First-principles data

RPBE + dilute-defect thermodynamics run on vanadium trialuminide (I4/mmm, no. 139), 0.2 at.% excess Al, D022 structure (remark: the same calculation in r2SCAN missed its lab check on diffusion in compounds; uses lower magnetic states in which it wasn't relaxed) finished: apparent c-axis diffusion activation energy at 300 °C, Al antisite–vacancy complex mechanism, formation plus migration = 4.44 eV, apparent c-axis diffusion activation energy at 300 °C, V antisite–vacancy complex mechanism, formation plus migration = 5.74 eV
r2SCAN + dilute-defect thermodynamics run on CuAl (C2/m, no. 12), 0.2 at.% excess Al, cell with β = 125° (remark: this method missed its lab check on diffusion in compounds; a lower path may exist) finished: effective activation energy for diffusion along a via the Al antisite-vacancy pair at 300 °C (formation + migration) = 1.55 eV, effective activation energy for diffusion along a via the Cu antisite-vacancy pair at 300 °C (formation + migration) = 3.71 eV
RPBE + dilute-defect thermodynamics run on Cu3Al (Pmmn, no. 59), 0.2 at.% excess Al, with the a axis shorter than b (remark: the same calculation in r2SCAN missed its lab check on diffusion in compounds; a lower path may exist) finished: Ea = E_f + Em for diffusion along [010] mediated by Al antisite-vacancy pairs at 300 °C, effective value = 1.53 eV, effective Ea of diffusion by the divacancy mechanism at 300 °C, b direction, sum of formation and migration energies = 2.98 eV
PBEsol + dilute-defect thermodynamics run on Os2Al3 (I4/mmm, no. 139), 0.2 at.% excess Al (remark: the same calculation in r2SCAN missed its lab check on diffusion in compounds; a lower path may exist; uses lower magnetic states in which it wasn't relaxed) finished: apparent c-axis diffusion activation energy at 300 °C, Al antisite–vacancy complex mechanism, formation plus migration = 3.56 eV, apparent c-axis diffusion activation energy at 300 °C, Os antisite–vacancy complex mechanism, formation plus migration = 7.89 eV, effective activation energy for divacancy-mediated diffusion along the c axis at 300 °C (formation + migration) = 6.90 eV, apparent activation energy for diffusion parallel to c by the Al interstitial mechanism at 300 °C, formation and migration energies combined = 6.53 eV, apparent activation energy for diffusion parallel to c by the Os interstitial mechanism at 300 °C, formation and migration energies combined = 8.24 eV
RPBE + dilute-defect thermodynamics run on Al3Ni (Pnma, no. 62), 0.2 at.% excess Ni (remark: the same calculation in r2SCAN missed its lab check on diffusion in compounds; a lower path may exist) finished: Ea = E_f + Em for diffusion along [010] mediated by Al antisite-vacancy pairs at 300 °C, effective value = 6.09 eV, Ea = E_f + Em for diffusion along [010] mediated by Ni antisite-vacancy pairs at 300 °C, effective value = 1.93 eV
RPBE + dilute-defect thermodynamics run on Ni5Al3 (Cmmm), 0.2 at.% excess Al, with the a axis shorter than b (remark: the same calculation in r2SCAN missed its lab check on diffusion in compounds; a lower path may exist) finished: Ea = E_f + Em for diffusion along [010] mediated by Al antisite-vacancy pairs at 300 °C, effective value = 2.71 eV, effective Ea of diffusion by the divacancy mechanism at 300 °C, b direction, sum of formation and migration energies = 3.54 eV, sum of effective formation and migration energies for Al interstitial diffusion along b at 300 °C = 4.68 eV
r2SCAN + dilute-defect thermodynamics run on Al5Mo (R-3c, no. 167), 0.2 at.% excess Al (remark: this method missed its lab check on diffusion in compounds; uses lower magnetic states in which it wasn't relaxed) finished: Q_eff ⊥ c (300 °C, Al antisite-vacancy pair, formation + migration) = 4.25 eV
RPBE + dilute-defect thermodynamics run on zirconium trialuminide (I4/mmm, no. 139), 0.2 at.% excess Zr, D023 structure (remark: the same calculation in r2SCAN missed its lab check on diffusion in compounds; a lower path may exist) finished: apparent c-axis diffusion activation energy at 300 °C, Al antisite–vacancy complex mechanism, formation plus migration = 10.29 eV, effective activation energy for divacancy-mediated diffusion along the c axis at 300 °C (formation + migration) = 6.13 eV, apparent activation energy for diffusion parallel to c by the Al interstitial mechanism at 300 °C, formation and migration energies combined = 3.81 eV, apparent activation energy for diffusion parallel to c by the Zr interstitial mechanism at 300 °C, formation and migration energies combined = 6.45 eV
RPBE + dilute-defect thermodynamics run on Ni2Al3 (P-3m1, no. 164), 0.2 at.% excess Al (remark: the same calculation in r2SCAN missed its lab check on diffusion in compounds; a lower path may exist) finished: Q_eff ⊥ c (300 °C, Al antisite-vacancy pair, formation + migration) = 2.23 eV, Q_eff ⊥ c (300 °C, Ni antisite-vacancy pair, formation + migration) = 6.56 eV, in-plane (⟂ c) effective diffusion activation energy at 300 °C, divacancy mechanism, including formation and migration terms = 3.99 eV